Computed values

## Pt4GeSi3 [Pm], -0.5% uniaxial strain along [010]
DFT (PBEsol) results
maximum distance from Pt to its first-shell neighbors: 2.992 angstrom
⟨ε⊥⟩: 0.194 %

## InGaAl₂Sb₄ [P-4m2], -1% uniaxial deformation along [110]
DFT (PBE) results
calculated bandgap energy: 0.3 eV

## Sr₄AgCuO₈ [C2/m]
DFT (PBE) results
calculated bandgap energy: 0.0 eV

## FeCo2Pd [Pmm2]
MACE-MPA-0 (machine-learned potential) results
formation energy from the elements: 0.1 eV/atom

## Ge₂N₂O [Cmc2₁]
DFT (PBEsol) results
calculated smallest valence-to-conduction band gap at the same k-point: 2.848 eV

## Bi₂RuFeO₆ [Cm]
hybrid DFT (HSE06) results
maximum local spin moment: 4.191 μ_B

## ordered Hf₀.₅Ti₀.₅N [P4/mmm]
DFT (PBEsol) results
formation energy from the elements: -1.9 eV/atom

## AgAuNi2In8 [P422]
PET-OMat-S (machine-learned potential) results
Voigt–Reuss–Hill shear modulus: 13.81 GPa
VRH-averaged elastic modulus E: 38.72 GPa
single-crystal elastic constant C11: 92.62 GPa
single-crystal elastic constant C12: 52.27 GPa
single-crystal elastic constant C13: 51.18 GPa
single-crystal elastic constant C33: 96.00 GPa

## NbMo [I4₁/amd]
DFT-LDA results
V/N: 16 Å3/atom

## In3AlP3As [Amm2], at 1 GPa
DFT (PBE) results
lattice parameter a: 3.842 angstrom
b-axis length: 10.94 angstrom
lattice constant c: 7.770 angstrom
ρ_calc: 5.486 g/cc
average distance from each atom to its closest neighbor: 2.643 angstrom
minimum first-shell distance around Al: 2.558 angstrom

## Tl2Ga2SeTe3 [Cmcm]
DFT (PBEsol) results
remark: doubtful: the gap is so narrow that the bands may be inverted
conduction-band effective mass: 0.14 m₀

## ZnBi₂Te₄, two-dimensional structure, under an in-plane biaxial strain of +2.4%
DFT (PBE) results
conduction-band effective mass: 0.08 m₀